wurtzite GaN, boron-nitrogen pair (B_Ga–N_i), charge +1, spin 1, about Cs symmetry, nucleus: Ga with 4 N at 1.90 to 1.96 Å, 2.74 Å from the atom with the most spin, mean of 2 alike; r2SCAN on HSE06 geometries (remark: the isotropic part lacks core polarization; in a test radical the isotropic part was over 25% off the all-electron value); A_iso(⁶⁹Ga) 66.6 MHz; b(⁶⁹Ga) (axial hf term, A∥ = a + 2b) 10.8 MHz
β-Ga2O3, carbon-carbon pair (C_O–C_O), charge -1, spin 1/2, on the O site with 3 Ga at a mean 1.87 Å and the O site with 3 Ga at a mean 1.87 Å, about C2h symmetry, nucleus: Ga with 3 O at 1.85 to 1.87 Å and 1 C at 1.99 Å, 1.99 Å from the atom with the most spin, mean of 4 alike; DD-PBE0 on HSE06 geometries (remark: the isotropic part lacks core polarization); A_iso(⁶⁹Ga) 533 MHz; b(⁶⁹Ga) (axial hf term, A∥ = a + 2b) 29.3 MHz
cubic GaAs, chlorine substitutional on arsenic (Cl_As), charge +1, spin 1/2, about C3v symmetry, nucleus: Ga with 3 As at 2.45 to 2.46 Å, with the most spin; hybrid DFT (HSE06) (remark: this charge is never the stable one; the isotropic part lacks core polarization); A_iso(⁶⁹Ga) 2258 MHz; b(⁶⁹Ga) (axial hf term, A∥ = a + 2b) 78.7 MHz
InGaZnO4 (P2/m), hafnium-oxygen pair (Hf_In–O_i), Ga and Zn ordered in rows, charge 0, spin 1/2, on the In site with 6 O at a mean 2.19 Å, about Cs symmetry, nucleus: Ga with 5 O at 1.87 to 2.16 Å, 4.45 Å from the atom with the most spin, mean of 2 alike; hybrid DFT (HSE06) (remark: this charge is never the stable one; the isotropic part lacks core polarization); A_iso(⁶⁹Ga) -1.98 MHz; b(⁶⁹Ga) (axial hf term, A∥ = a + 2b) 0.20 MHz